{"compound": "D022 Ga3Ta", "system": "at 9 GPa", "method": "PBEsol", "density of states within about 0.2 eV of the Fermi energy [states/eV per atom]": 0.164}
{"compound": "AlGa2As2Sb", "space_group": "I-4m2, No. 119", "method": "r²SCAN", "remark": "doubtful: it includes the strain energy of another functional's geometry", "E_form [eV/atom]": -0.4}